Calculated properties

We ran r²SCAN on Ge₄LaLuMn₄ (space group P4/mmm) and found that its crystallographic density Dx is 7.36 g/cm^3, its E_compound − E_competing phases is 4 meV atom⁻¹, its cohesive energy is 4.24 eV per atom and its density of states at the Fermi level is 0.50 per eV per atom. When Au₉Tc₅Tl₂₆ (space group P2₁/m) (spin-restricted) is calculated with r²SCAN, the crystallographic density Dx is 12.15 g/cm^3, the cohesive energy is 2.89 eV per atom and the density of states at the Fermi level is 0.493 per eV per atom. We ran r²SCAN on Fe2Ga3Al5 (space group Pbcm) and found that its crystallographic density Dx is 5.07 g/cm^3, its E_compound − E_competing phases is 54 meV atom⁻¹, its cohesive energy is 3.69 eV per atom and its density of states at the Fermi level is 0.18 per eV per atom. We ran r²SCAN on NNiSr (space group Cmcm) and found that its crystallographic density Dx is 4.82 g/cm^3, its E_compound − E_competing phases is 56 meV atom⁻¹ and its cohesive energy is 4.34 eV per atom. We ran r²SCAN on LaMoN₃ (space group P4mm) and found that its crystallographic density Dx is 6.71 g/cm^3, its E_compound − E_competing phases is 20 meV atom⁻¹, its cohesive energy is 5.87 eV per atom and its density of states at the Fermi level is 0.10 per eV per atom. We ran r2SCAN+U on NiO₂Rb (space group I4̄2d) and found that its crystallographic density Dx is 4.56 g/cm^3 and its E_compound − E_competing phases is 58 meV atom⁻¹. We ran r2SCAN+U on Mn₇O₁₈Ti₄ (space group P3) and found that its crystallographic density Dx is 4.54 g/cm^3 and its E_compound − E_competing phases is 110 meV atom⁻¹. We ran r²SCAN on CaPdZn (space group Pnma) and found that its crystallographic density Dx is 5.88 g/cm^3, its cohesive energy is 3.20 eV per atom and its density of states at the Fermi level is 0.346 per eV per atom. We ran r²SCAN on spinel CdCr₂S₄ (space group Fd3̄m) and found that its crystallographic density Dx is 4.21 g/cm^3, its E_compound − E_competing phases is -38 meV atom⁻¹ and its cohesive energy is 3.85 eV per atom. As measured, it has a density of 4.23 g/cm³ (spinel, experimental density). When MgN₆NiTi₄ (space group C2/m) is calculated with r²SCAN, the crystallographic density Dx is 4.87 g/cm^3, the E_compound − E_competing phases is 58 meV atom⁻¹, the cohesive energy is 5.94 eV per atom and the density of states at the Fermi level is 0.24 per eV per atom. We ran r²SCAN on AlLaO₅Zr (space group Pbam) and found that its crystallographic density Dx is 5.43 g/cm^3, its E_compound − E_competing phases is 131 meV atom⁻¹ and its cohesive energy is 6.96 eV per atom. We ran r²SCAN on MoFe3Au3ZnSn (space group P4mm) and found that its crystallographic density Dx is 12.05 g/cm^3, its E_compound − E_competing phases is 100 meV atom⁻¹, its cohesive energy is 3.84 eV per atom and its density of states at the Fermi level is 0.48 per eV per atom. We ran r²SCAN on AlH₆NaRu (space group F4̄3m) and found that its crystallographic density Dx is 3.21 g/cm^3, its E_compound − E_competing phases is 215 meV atom⁻¹ and its cohesive energy is 2.84 eV per atom. When AsO₃V (space group Pnma) is calculated with r2SCAN+U, the crystallographic density Dx is 5.31 g/cm^3 and the E_compound − E_competing phases is 106 meV atom⁻¹. When AsPb₂Pd₃ (space group Cmc2₁) is calculated with r²SCAN, the crystallographic density Dx is 11.11 g/cm^3, the E_compound − E_competing phases is -40 meV atom⁻¹, the cohesive energy is 3.82 eV per atom and the density of states at the Fermi level is 0.30 per eV per atom. When CuMn₂O₅Sr (space group Cmcm) is calculated with r2SCAN+U, the crystallographic density Dx is 4.89 g/cm^3 and the E_compound − E_competing phases is 151 meV atom⁻¹.